Computed values

formula  space group  method  remark  energy of mixing ΔE_mix (reference states: Fe₃Sn and Fe₃Si, both in space group Fm-3m) [meV atom⁻¹]
Fe₉SnSi₂  Immm  DFT-LDA  doubtful: it includes the strain energy of another functional's geometry  22.77